Calculated properties

single gas-phase pair of neutral Ar and K atoms, state: lowest found, energy reference: free atoms
functional: scalar-relativistic CCSD(T)
remark: not checked against measurements
interaction energy (0.15 Å apart): 11832.3 eV
interaction energy (0.2 Å apart): 6801.7 eV
interaction energy (0.25 Å apart): 4360.1 eV
interaction energy (0.3 Å apart): 2975.5 eV
interaction energy (0.35 Å apart): 2047.7 eV
interaction energy (0.4 Å apart): 1457.0 eV

an isolated pair of neutral Br and Os atoms, lowest electronic state found, relative to the separate atoms
functional: scalar-relativistic LDA
remark: not checked against measurements
interaction energy (0.8 Å apart): 545.5 eV
interaction energy (0.9 Å apart): 335.3 eV
interaction energy (1 Å apart): 208.4 eV

single gas-phase pair of neutral Cr and Sr atoms, state: lowest found, energy reference: free atoms
functional: scalar-relativistic MP2
remark: not checked against measurements; less sure, as one determinant describes the pair poorly; far from CCSD(T), as second order isn't enough
interaction energy (1.5 Å apart): 13.04 eV

single gas-phase pair of neutral Cr and Ir atoms, state: lowest found, energy reference: free atoms
functional: scalar-relativistic Hartree-Fock
remark: not checked against measurements; lacks spin-orbit coupling, which matters here
interaction energy (1.6 Å apart): 9.871 eV
interaction energy (1.8 Å apart): 5.119 eV
interaction energy (2 Å apart): 2.330 eV

single gas-phase pair of neutral Mg and Tc atoms, state: lowest found, energy reference: free atoms
functional: scalar-relativistic PBE0
remark: not checked against measurements
interaction energy (1.1 Å apart): 61.66 eV
interaction energy (1.2 Å apart): 40.05 eV
interaction energy (1.3 Å apart): 26.39 eV
interaction energy (1.4 Å apart): 17.72 eV
interaction energy (1.5 Å apart): 11.63 eV
interaction energy (1.6 Å apart): 7.613 eV

single gas-phase pair of neutral I and Hf atoms, state: lowest found, energy reference: free atoms
functional: scalar-relativistic CCSD(T)
remark: not checked against measurements; lacks spin-orbit coupling, which matters here; less sure, as one determinant describes the pair poorly
interaction energy (2 Å apart): 2.438 eV
interaction energy (2.2 Å apart): -1.433 eV
interaction energy (2.4 Å apart): -3.105 eV

single gas-phase pair of neutral Ar and Zn atoms, state: lowest found, energy reference: free atoms
functional: scalar-relativistic PBE0
remark: not checked against measurements
interaction energy (0.2 Å apart): 10129.6 eV
interaction energy (0.25 Å apart): 6261.0 eV
interaction energy (0.3 Å apart): 4028.9 eV
interaction energy (0.35 Å apart): 2716.9 eV
interaction energy (0.4 Å apart): 1917.9 eV
interaction energy (0.45 Å apart): 1404.7 eV

single gas-phase pair of neutral Cs and Hg atoms, state: lowest found, energy reference: free atoms
functional: scalar-relativistic CCSD(T)
remark: not checked against measurements
interaction energy (2.8 Å apart): 1.101 eV
interaction energy (3 Å apart): 0.606 eV
interaction energy (3.25 Å apart): 0.263 eV
interaction energy (3.5 Å apart): 0.091 eV
interaction energy (3.75 Å apart): 0.010 eV

single gas-phase pair of neutral Zr and Ba atoms, state: lowest found, energy reference: free atoms
functional: scalar-relativistic MP2
remark: not checked against measurements
interaction energy (0.35 Å apart): 8519.8 eV
interaction energy (0.4 Å apart): 5855.7 eV
interaction energy (0.45 Å apart): 4213.0 eV
interaction energy (0.5 Å apart): 3132.8 eV
interaction energy (0.6 Å apart): 1800.7 eV
interaction energy (0.7 Å apart): 1050.5 eV

single gas-phase pair of neutral Ti and Mn atoms, state: lowest found, energy reference: free atoms
functional: scalar-relativistic PBE0
remark: not checked against measurements
interaction energy (0.2 Å apart): 10290.1 eV
interaction energy (0.25 Å apart): 6354.4 eV
interaction energy (0.3 Å apart): 4072.0 eV
interaction energy (0.35 Å apart): 2724.0 eV
interaction energy (0.4 Å apart): 1903.9 eV
interaction energy (0.45 Å apart): 1384.7 eV

single gas-phase pair of neutral Se and Sr atoms, state: lowest found, energy reference: free atoms
functional: scalar-relativistic LDA
remark: not checked against measurements
interaction energy (2.2 Å apart): -3.041 eV
interaction energy (2.4 Å apart): -3.953 eV

an isolated pair of neutral Mo and Sn atoms, lowest electronic state found, relative to the separate atoms
functional: scalar-relativistic MP2
remark: not checked against measurements
interaction energy (1.6 Å apart): 20.19 eV
interaction energy (1.8 Å apart): 7.819 eV
interaction energy (2 Å apart): 2.085 eV
interaction energy (2.2 Å apart): 0.246 eV
interaction energy (2.4 Å apart): -0.802 eV

single gas-phase pair of neutral Na and Lu atoms, state: lowest found, energy reference: free atoms
functional: scalar-relativistic ωB97M-V
remark: not checked against measurements
interaction energy (2 Å apart): 3.107 eV
interaction energy (2.2 Å apart): 1.895 eV
interaction energy (2.4 Å apart): 1.093 eV
interaction energy (2.6 Å apart): 0.493 eV
interaction energy (2.8 Å apart): 0.088 eV
interaction energy (3 Å apart): -0.238 eV

single gas-phase pair of neutral Rh and Ir atoms, state: lowest found, energy reference: free atoms
functional: scalar-relativistic Hartree-Fock
remark: not checked against measurements
interaction energy (0.4 Å apart): 7815.2 eV
interaction energy (0.45 Å apart): 5412.3 eV
interaction energy (0.5 Å apart): 3840.6 eV
interaction energy (0.6 Å apart): 2086.5 eV
interaction energy (0.7 Å apart): 1198.9 eV
interaction energy (0.8 Å apart): 698.3 eV

single gas-phase pair of neutral K and Ru atoms, state: lowest found, energy reference: free atoms
functional: scalar-relativistic LDA
remark: not checked against measurements
interaction energy (0.6 Å apart): 848.8 eV
interaction energy (0.7 Å apart): 509.0 eV
interaction energy (0.8 Å apart): 300.0 eV
interaction energy (0.9 Å apart): 178.7 eV
interaction energy (1 Å apart): 109.7 eV
interaction energy (1.1 Å apart): 68.86 eV

single gas-phase pair of neutral He and Se atoms, state: lowest found, energy reference: free atoms
functional: scalar-relativistic CCSD(T)
remark: not checked against measurements
interaction energy (1.3 Å apart): 3.405 eV
interaction energy (1.4 Å apart): 2.548 eV
interaction energy (1.5 Å apart): 2.049 eV
interaction energy (1.6 Å apart): 1.754 eV
interaction energy (1.8 Å apart): 1.458 eV
interaction energy (2 Å apart): 0.765 eV

single gas-phase pair of neutral Al and Rb atoms, state: lowest found, energy reference: free atoms
functional: scalar-relativistic MP2
remark: not checked against measurements
interaction energy (0.6 Å apart): 575.4 eV
interaction energy (0.7 Å apart): 342.9 eV
interaction energy (0.8 Å apart): 219.9 eV
interaction energy (0.9 Å apart): 149.7 eV
interaction energy (1 Å apart): 104.9 eV
interaction energy (1.1 Å apart): 73.87 eV

pair of neutral Bi atoms in vacuum, state: lowest found, energy reference: free atoms
functional: scalar-relativistic CCSD(T)
remark: not checked against measurements; lacks spin-orbit coupling, which matters here
interaction energy (1.2 Å apart): 195.1 eV
interaction energy (1.3 Å apart): 127.5 eV
interaction energy (1.4 Å apart): 83.93 eV
interaction energy (1.5 Å apart): 55.46 eV
interaction energy (1.6 Å apart): 36.52 eV
interaction energy (1.8 Å apart): 15.01 eV

an isolated pair of neutral He and Tl atoms, lowest electronic state found, relative to the separate atoms
functional: scalar-relativistic r²SCAN
remark: not checked against measurements; lacks spin-orbit coupling, which matters here
interaction energy (0.6 Å apart): 163.5 eV
interaction energy (0.7 Å apart): 100.1 eV
interaction energy (0.8 Å apart): 63.65 eV
interaction energy (0.9 Å apart): 41.39 eV
interaction energy (1 Å apart): 27.28 eV
interaction energy (1.1 Å apart): 18.18 eV

an isolated pair of neutral Te and Hg atoms, lowest electronic state found, relative to the separate atoms
functional: scalar-relativistic CCSD(T)
remark: not checked against measurements
interaction energy (2.6 Å apart): -0.034 eV

an isolated pair of neutral Y and Cs atoms, lowest electronic state found, relative to the separate atoms
functional: scalar-relativistic ωB97M-V
remark: not checked against measurements
interaction energy (0.8 Å apart): 633.5 eV
interaction energy (0.9 Å apart): 410.8 eV
interaction energy (1 Å apart): 278.5 eV
interaction energy (1.1 Å apart): 193.2 eV
interaction energy (1.2 Å apart): 135.6 eV
interaction energy (1.3 Å apart): 96.59 eV

single gas-phase pair of neutral F and Tl atoms, state: lowest found, energy reference: free atoms
functional: scalar-relativistic LDA
remark: not checked against measurements
interaction energy (0.25 Å apart): 7046.9 eV
interaction energy (0.3 Å apart): 4534.7 eV
interaction energy (0.35 Å apart): 3053.6 eV
interaction energy (0.4 Å apart): 2139.0 eV
interaction energy (0.45 Å apart): 1538.9 eV
interaction energy (0.5 Å apart): 1125.3 eV

an isolated pair of neutral Ti and Re atoms, lowest electronic state found, relative to the separate atoms
functional: scalar-relativistic Hartree-Fock
remark: not checked against measurements; lacks spin-orbit coupling, which matters here
interaction energy (1.6 Å apart): 9.362 eV
interaction energy (1.8 Å apart): 5.014 eV
interaction energy (2 Å apart): 3.006 eV

single gas-phase pair of neutral Si and Ar atoms, state: lowest found, energy reference: free atoms
functional: scalar-relativistic LDA
remark: not checked against measurements
interaction energy (0.15 Å apart): 9107.4 eV
interaction energy (0.2 Å apart): 5252.1 eV
interaction energy (0.25 Å apart): 3299.6 eV
interaction energy (0.3 Å apart): 2237.0 eV
interaction energy (0.35 Å apart): 1621.0 eV
interaction energy (0.4 Å apart): 1184.4 eV